rhombohedral KTlPb2Cl6 (space group R3), (10-10)-plane biaxial strain: +3% / DD-RSH-CAM / theoretical smallest direct gap 4.898 eV
InGa (space group P4/mmm) / PBEsol / volume 21.7 Å³/atom
tetragonal Sc2FeCuCo4C2 (space group I4/mmm), at 2 GPa / r²SCAN / lowest optical phonon at the zone centre (negative if imaginary) 74.66 cm⁻¹
trigonal SnB2O3H2 (space group P31m) / r2SCAN+rVV10 / volume 9.7 Å³/atom
TiV2Ru (space group Immm) / optB88-vdW / formation energy -0.37 eV/atom
tetragonal MgRh2Si (space group P4/mmm) / PBEsol / resistivity times mean free path, ρλ (mean over directions) 13.72 10⁻¹⁶ Ω m² / resistivity times mean free path, ρλ (in the basal plane) 18.07 10⁻¹⁶ Ω m² / resistivity times mean free path, ρλ (along c) 9.257 10⁻¹⁶ Ω m² / Poisson's ratio (Hill average) 0.305 / longitudinal speed of sound in a polycrystal 5.670 km/s / transverse speed of sound in a polycrystal 3.002 km/s
orthorhombic BaGa2Se2Te2 (space group Cccm) / LDA / hole mass (harmonic mean over directions) 0.617 m_e
tetragonal VIr (space group P4/mmm), at the lattice parameters of VNi / r²SCAN / density of states within about 0.2 eV of the Fermi level 0.875 states/eV per atom / mean Fermi velocity 5.993 10⁵ m/s